Simulation summary

| Compound | Symmetry | Method | Remark | Result |
|---|---|---|---|---|
| Sc2TeSe | R3m, No. 160 | r2SCAN meta-GGA | metallic, and in good metals electrons carry most of the heat | electronic thermal conductivity from the Wiedemann–Franz law at 300 K 9.0 W/(m·K); B/G 1.67; P-wave velocity VP 5.09 km/s; sound velocity vT (shear mode) 2.93 km/s; average sound speed v_avg 3.26 km/s; θ_Debye 343 K; amorphous limit of the lattice thermal conductivity 0.76 W/(m·K) |
| RuCa2LiO6 | P21/c, No. 14 | r2SCAN meta-GGA | - | zz component of the Li electric-field-gradient tensor in its principal axis system -0.07 ×10²¹ V/m²; Li-site field-gradient asymmetry parameter 0.61; absolute value of the nuclear quadrupole coupling constant of lithium 0.070 MHz; highest Li NQR frequency 0.037 MHz; zz component of the Ca electric-field-gradient tensor in its principal axis system -1.76 ×10²¹ V/m²; Ca-site field-gradient asymmetry parameter 0.37 |
| Au4Mg3Ca | P4/mmm, No. 123 | r2SCAN meta-GGA | - | zz component of the Ca electric-field-gradient tensor in its principal axis system -0.33 ×10²¹ V/m²; Ca-site field-gradient asymmetry parameter 0.00; absolute value of the nuclear quadrupole coupling constant of calcium 0.322 MHz; highest Ca NQR frequency 0.069 MHz |
| C9H6N2O2S | P-1 | HSE06 hybrid DFT | - | calculated minimum direct energy gap 2.97 eV; calculated Eg (with SOC) 2.97 eV |
| Sr2RhPt3Sb4 | P-4m2 | r2SCAN meta-GGA | - | free-carrier plasma energy without interband screening 4.05 eV; smallest eigenvalue of the unscreened plasma frequency tensor 2.48 eV; ħω of the lowest plasmon 13.83 eV; localized surface plasmon resonance quality factor −ε1/ε2 at 633 nm 0.24; absorptance averaged over the solar spectrum in the opaque limit 43 %; light transmittance τv of a 10 nm layer 39 % |
| PuNaKCl6 | P-31c, No. 163 | r2SCAN+U | - | barycentre of the filled part of the Cl 3p band referenced to the valence band edge Ev -1.26 eV |
| Pb2CuO2Cl2 | I4/mmm | HSE06 hybrid DFT | - | calculated minimum direct energy gap 2.71 eV; calculated Eg (with SOC) 2.72 eV |
| Fe2CoKBr8 | P1, No. 1 | r2SCAN+U+rVV10 | - | heat of formation -0.9 eV/atom |
| Zr3CuN | Cmcm | r2SCAN meta-GGA | - | C44 61.1 GPa; C55 84.6 GPa; C66 64.5 GPa |
| La3Ca2Sb3 | P63/mcm, No. 193 | r2SCAN+rVV10 | - | average net Bader charge per Ca atom 1.30 e; average net Bader charge per La atom 1.15 e; average net Bader charge per Sb atom -1.92 e |
| TiMn3O8 | R-3m, No. 166 | HSE06 hybrid DFT | - | magnitude of the largest Mn magnetic moment within atomic spheres 2.69 μ_B |
| LiAg5F8 | C2 | r2SCAN meta-GGA | - | VB1–VB2 splitting in the spin channel of the VBM 0.04 eV |
| CrInCl4 | C2/c, No. 15 | r2SCAN+U+rVV10 | - | density of states effective mass for electrons 3.6 m_e; effective conduction band density of states (300 K) 1.7e+20 per cm³; energy distance to the next-lowest conduction band with the same spin orientation 0.01 eV; separation between the spin-up and spin-down conduction band minima 1.07 eV; effective hole mass 2.1 m_e; density of states effective mass of holes 2.3 m_e |
| Mo2YKO8 | Pbcn, No. 60 | r2SCAN meta-GGA | - | density of states effective mass for electrons 3.8 m_e; effective conduction band density of states (300 K) 1.9e+20 per cm³; energy offset of the second conduction band from the first 0.00 eV; effective hole mass 3.8 m_e; density of states effective mass of holes 6.5 m_e; VB effective density of states at 300 K 4.1e+20 per cm³ |
| Bi4Ag3MgSr2 | P-4m2, No. 115 | r2SCAN+rVV10 | - | plasma frequency 3.98 eV; vF,rms 11.2 ×10⁵ m/s; ρ0λ product 38.7 ×10⁻¹⁶ Ω m²; minimum plasma frequency 0.83 eV; largest principal plasma frequency 4.84 eV; ρ0λ along the best axis 26.5 ×10⁻¹⁶ Ω m² |
| In4Au4Ba3 | Immm, No. 71 | r2SCAN meta-GGA | - | calculated Eg (with SOC) 0.00 eV |
| Zr2GeAs | R-3m, No. 166 | r2SCAN meta-GGA | - | heat of formation -1.1 eV/atom |
| FeYb2S4 | Fd-3m, No. 227 | r2SCAN meta-GGA | - | total magnetic moment per atom 0.9 μ_B/atom |
| PbNpP2O8 | R-3, No. 148 | r2SCAN shifted to the HSE06 gap | - | refractive index n (λ → ∞) 1.86; electronic contribution to the dielectric constant 3.47; optical constant n at 589 nm 1.89; static electronic birefringence 0.001; Δn at 589 nm 0.002; Abbe number Vd 44 |
| MnRbCs2F6 | I4/m, No. 87 | r2SCAN+U | - | hull distance 0.0 meV/atom; crystallographic density Dx 4.40 g/cm3 |
| AlPd4Sc2Y | R-3m, No. 166 | r2SCAN meta-GGA | - | V/N 18 Å3/atom |
| Pt3CuZn4 | I4/mmm | r2SCAN meta-GGA | - | ρλ along the worst axis 12.7 ×10⁻¹⁶ Ω m² |
| Co4Ca2Ge3P | P4mm, No. 99 | r2SCAN meta-GGA | metallic, and in good metals electrons carry most of the heat | B/G 1.44; P-wave velocity VP 5.69 km/s; sound velocity vT (shear mode) 3.42 km/s; average sound speed v_avg 3.78 km/s; θ_Debye 452 K; amorphous limit of the lattice thermal conductivity 1.1 W/(m·K) |
| SnPt2 | I4/mmm, No. 139 | r2SCAN meta-GGA | - | ε′(633 nm) -3.2; imaginary part of the relative permittivity at 633 nm 15 |